First-principles data

Within PBE, TiVS4 (P-3m1) (on the lattice of TiSnS4) is found to have a magnetic moment of 0.17 μB/atom.

Within PBEsol, MnNiP (P-62m) is found to have a magnetic moment of 0.74 μB/atom.

Within PBEsol, NaCl-type holmium bismuthide (+1.5% shear strain between [110] and [001]) is found to have a magnetic moment of 1.86 μB/atom.

MnTe (Cmc21) (-0.75% uniaxial strain along [010]) was studied in vdW-DF2, where its magnetic moment equals 0.00 μB/atom.

MnSi2O5 (C2/c) (spins alternating (001) planes) was studied in r2SCAN, where its magnetic moment equals 0.00 μB/atom.

RuFe intermetallic (Cmmm, #65) was studied in LDA, where its magnetic moment equals 1.32 μB/atom.

Within PBEsol, manganese(II) orthosilicate (Mn2SiO4) (Fd-3m, #227) (remark: not the ground state) is found to have a magnetic moment of 1.40 μB/atom.

Within LDA, manganese gallium aluminum boride (Mn4GaAlB4) (C2/m, #12) is found to have a magnetic moment of 0.12 μB/atom.

Within r2SCAN, strontium calcium chromium oxide (SrCa3CrO6) (C2/c, #15) is found to have a magnetic moment of 0.18 μB/atom.

Within PBEsol+U, Li2FeCl4 (Cmmm) is found to have a magnetic moment of 0.57 μB/atom.

Ni2InSb3O8 (Ama2) was studied in r2SCAN, where its magnetic moment equals 0.00 μB/atom.

LiCrAs2O7 (C2, #5) was studied in r2SCAN, where its magnetic moment equals 0.27 μB/atom.